Simulation summary

Compound & System & Functional & Remark & U_eff = E(q+1) + E(q−1) − 2E(q) at q = 0 [eV] \\
\hline
SiO2 on Si(001) (model 4) & Si dangling bond (backed by three Si, a centre of the Pb family) near the interface, 1.3 Å into the Si from interface 1 & HSE06 & one site in one model; this method failed its lab check & 1.15 \\